MoO2Cl2 on the Si-precovered (16.9 atoms nm⁻²), Si-terminated tetragonal MoSi2(112) surface, slab cell with a surface area of 1.24 nm² by rev-vdW-DF2 (remark: the surface itself rearranges; the layer rearranges into a lower form than its reference; the layer has a lower arrangement that the search missed) -> shortest Mo–Si bond length between adsorbate and surface 2.62 Å, shortest O–Si bond length between adsorbate and surface 1.63 Å, Mo–Cl bond length in the adsorbate 2.37 Å, longest intra-adsorbate Mo-O bond length 1.94 Å